First-principles data

- Mg2Zr2Au2AgZn [P-4m2]: rVV10 volume 19.1 A^3/atom
- Sb2SeS3 [Cm]: rVV10 incompressibility 27 GPa
- NaCdP [P-6m2]: PBEsol volume 23.9 A^3/atom
- Ti6PdCu [Pm-3]: r2SCAN volume 15.8 A^3/atom